DFT results

## C6Cl4O2 [P21/c], +1.5% biaxial strain in the (001) plane
SCAN0 results
computed band gap: 3.46 eV

## tetragonal ordered Ba₀.₅Sr₀.₅Ca₂PBi [P4mm], P4mm order with 0% unlike pairs
HSE06 hybrid DFT results
density: 3.892 g/cm³
mean distance to the nearest neighbour: 2.926 Å

## A15 AuV₃
PBEsol+DMFT results
largest lasting moment of a d shell in the paramagnet: 0.520 μB
largest instantaneous moment of a d shell: 1.994 μB
mass enhancement of the quasiparticles: 1.520

## Mg4PdAg2 [R-3m]
r2SCAN+SOC results
density of states within about 0.2 eV of the Fermi level: 0.338 states/eV per atom

## triclinic AsPTe₂S₄ [P1]
r2SCAN meta-GGA results
remark: doubtful
hole mass (harmonic mean over directions): 0.696 m_e

## rhombohedral barium strontium ruthenium oxide Ba₂SrRu₃O₉ [R3̄m], at 1.5 GPa
r2SCAN meta-GGA results
volume: 13.3 Å³/atom

## tetragonal intermetallic Cu₂NiSn [P4/mmm], -3% uniaxial strain along [110]
rev-vdW-DF2 results
density of states within about 0.2 eV of the Fermi level: 0.421 states/eV per atom
mean Fermi velocity: 7.309 10⁵ m/s

## tetragonal intermetallic Ru₂Ir₉Co [P4/mmm], +1% biaxial strain in the (100) plane
DFT (PBEsol) results
remark: doubtful
largest spin moment on one atom: 0.716 μB

## IrHgS4 [P2/m]
PET-MAD-S 1.6 (machine-learned potential) results
lowest optical phonon at the zone centre (negative if imaginary): 63.40 cm⁻¹

## rhombohedral AlSBr [R3m]
DFT-LDA results
remark: doubtful: it includes the strain energy of another functional's geometry
energy relative to the P21/m structure: -5.11 meV/atom

## monoclinic palladium chromium selenide PdCrSe₄ [P2/m], spins alternating (001) planes
rev-vdW-DF2 results
magnetic moment: 0.00 μB/atom

## Nb2VReS8 [Imm2]
r2SCAN+D3(BJ) results
formation energy: -1.10 eV/atom

## Mg2Hg2SeTe3 [P3m1]
MACE-MPA-0 (machine-learned potential) results
lowest optical phonon at the zone centre (negative if imaginary): 23.21 cm⁻¹

## monoclinic intermetallic Zr₄FeNiBi₂ [Pm]
rVV10 results
volume: 21.6 Å³/atom

## tetragonal intermetallic YCrGa₅ [P4/mmm], spins ferromagnetic
r2SCAN meta-GGA results
volume: 18.3 Å³/atom

## rhombohedral Sc₃Ra₂BaSi₃H₃ [R3]
LAK results
hole mass (harmonic mean over directions): 1.148 m_e

## tetragonal intermetallic Pd₆NiBi [P4/mmm]
HSE06 hybrid DFT results
remark: doubtful
volume: 15.8 Å³/atom

## SnZn5Se2Te4 [P3m1]
DFT (PBEsol) results
volume: 27.8 Å³/atom

## cubic silver calcium germanide Ag₂CaGe [Fm3̄m]
OFR2 results
volume: 19.4 Å³/atom

## tetragonal intermetallic Ta₂CrOs [P4/mmm]
HSE06 hybrid DFT results
bulk modulus: 281 GPa

## trigonal cesium manganese fluoride Cs₂MnF₆ [P3̄m1], -2% biaxial strain in the (0001) plane
vdW-DF-cx results
magnetic moment: 0.33 μB/atom

## LaFe2Ge [P63/mmc]
WC results
density of states within about 0.2 eV of the Fermi level: 1.013 states/eV per atom
spin polarisation near the Fermi level: -17.22 %
largest spin moment on one atom: 1.751 μB

## orthorhombic intermetallic Ag₂Al [Pmmn]
DFT (PBEsol) results
volume: 16.3 Å³/atom

## cubic intermetallic MoPd [Pm3̄m]
r2SCAN meta-GGA results
formation energy: 0.54 eV/atom